Simulation summary

DFT (r2SCAN) gives Zn₄Pt₂Y (P4₂/mnm) a computed Eg of 0.00 eV.
DFT (r2SCAN) predicts that BaSiN₂ (Cmce) has an optical dielectric constant calculated with r2SCAN of 4.90.
DFT (r2SCAN) predicts that AgCdAlTe3 (I-42d) has an elastic shear modulus of 16 GPa and a Young's modulus of 43 GPa.
DFT (r2SCAN) gives chromium diboride (R-3m) (remark: the magnetic order is undecided) a net magnetic moment μ of 0.00 μB/atom.
DFT (r2SCAN) predicts that Sc3Hf5N8 (R-3m) has a smallest principal plasma frequency ħω_p of 6.83 eV, an ωp,mid/ωp,max (principal values) of 1, a flat-surface solar absorptance of 17 %, a light transmittance τv of a layer of thickness 10 nm under daylight illumination of 83 %, a localized surface plasmon resonance quality factor −ε1/ε2 at 633 nm of 9.11 and an optical reflectance for 633 nm light of 94 %.
r2SCAN with independent particles and HSE06's gap, at long wavelengths predicts that rutile germanium oxide (P4₂/mnm) (gap: HSE06, wavelength: 589, thickness: 500) has an index of refraction n(λ → ∞) at the independent-particle level of 1.91 and a zero-frequency birefringence at the independent-particle level of 0.076. In experiments on it, the refractive index is 2.05 (tetragonal, rutile). In experiments on GeO2 (hexagonal, P3121), the size of the birefringence is 0.04.
DFT (r2SCAN) gives an InHf(101) slab (P4/mmm) a workfunction of 4.23 eV.
r2SCANh predicts that AgGaTe2 (I-42d) has an electronic dielectric constant of 8.85, a lowest optical phonon frequency at Γ of 32 cm⁻¹ and a highest zone-centre phonon wavenumber with the longitudinal-optical (LO) correction of 219 cm⁻¹. As measured, it has an electronic permittivity of 11.86 (chalcopyrite, in the basal plane).